Simulation summary

[r2SCAN+rVV10] KSe₂ in Cmc2₁: formation energy per atom = -0.76 eV/atom
[r2SCAN] Pb₄Al₆O₁₂Te in I-43m: formation energy per atom = -2.49 eV/atom
[r2SCAN+rVV10] Ba₃CeSe₇ in Imm2: formation energy per atom = -1.86 eV/atom
[r2SCAN] silver antimonate (AgSbO₃) in Fd-3m: formation energy per atom = -1.14 eV/atom
[r2SCANh] Ca₇(CN₂)₃F₈ in C2/m: formation energy per atom = -2.62 eV/atom
[r2SCAN] NaSrI2Br in Pnma: formation energy per atom = -1.88 eV/atom
[PBE0] Ti₂O₃F₂ in C2/c: formation energy per atom = -3.34 eV/atom
[r2SCAN+rVV10] Rb2PrInCl6 in P21/c: formation energy per atom = -2.19 eV/atom
[HSE06] Mg3Ga3N5 in R3m: formation energy per atom = -0.60 eV/atom
[r2SCAN] Ca₅Pb₃Zr₈O₂₄ in R3: formation energy per atom = -3.24 eV/atom
[r2SCAN+rVV10] Pt₂TlBi₃ in P-3m1: formation energy per atom = -0.17 eV/atom
[r2SCAN] PbThTeO₆ in P2₁2₁2₁: formation energy per atom = -2.15 eV/atom
[r2SCAN] TaMo2Si6 in C222: formation energy per atom = -0.42 eV/atom
[HSE06+D3] Mg3VS4 in Pm-3m: formation energy per atom = -1.67 eV/atom
[r2SCAN] SiPS in Pbam: formation energy per atom = -0.38 eV/atom
[r2SCANh] ZnAlON in P41212: formation energy per atom = -1.54 eV/atom
[r2SCAN] AlGe2Si2As in Imm2: formation energy per atom = -0.17 eV/atom
[r2SCAN+U+rVV10] V₂IClF₄ in Pmma: formation energy per atom = -2.43 eV/atom
[HSE06] wolframite-type gallium niobate: formation energy per atom = -2.41 eV/atom
[r2SCAN] CoBeP in Pnma: formation energy per atom = -0.23 eV/atom
[r2SCAN] BaLa₇Y₇HfO₂₄ in P1: formation energy per atom = -3.73 eV/atom
[r2SCAN+U] rhodonite (manganese metasilicate): formation energy per atom = -2.71 eV/atom; vs measured: formation enthalpy -1320.9 kJ/mol (rhodonite, 298.15 K)
[HSE06+D3] BONH₂ in P2₁/m: formation energy per atom = -1.18 eV/atom
[r2SCAN] Li₅Ag₄GeSb₂ in P3m1: formation energy per atom = -0.36 eV/atom